## Mn₃Fe [#47], (110)-oriented surface
RPBE results
remark: on (110), next to Mn, at a higher saddle than the lowest, with the bond at 1.16 Å
transition-state energy E_TS for dissociative adsorption of N₂ with the RPBE functional: 0.43 eV

## Y₇In₃N₂ [#65], (010)-oriented surface
RPBE results
remark: on (010), next to Y, at a higher saddle than the lowest, with the bond at 1.29 Å
transition-state energy E_TS for dissociative adsorption of N₂ with the RPBE functional: 0.887 eV

## Hf₃SiN₂ [#194], (101̄0)-oriented surface
RPBE results
remark: on (10−10), next to Hf, N and Si, at a higher saddle than the lowest, with the bond at 2.41 Å
transition-state energy E_TS for dissociative adsorption of N₂ with the RPBE functional: 1.171 eV